Calculated properties

r²SCAN+rVV10 gives adsorbed WCl5 on the hydroxylated (-111) surface of monoclinic HfO2, with 2.3 terminal and 2.3 bridging OH groups per nm² (associative (non-dissociative) adsorption at 0.76 nm⁻²) (remark: at best metastable, as a reacted form is lower in r2SCAN+rVV10; a bond of the surface opens) a shortest bond length between an Cl atom of the adsorbate and an Hf atom of the surface of 2.68 Å, a shortest bond length between an W atom of the adsorbate and an O atom of the surface of 1.78 Å, a length of the shortest O-H···Cl H-bond, measured from the surface H atom to the acceptor of 2.10 Å and a largest change in W–Cl bond distance upon adsorption of 0.356 Å.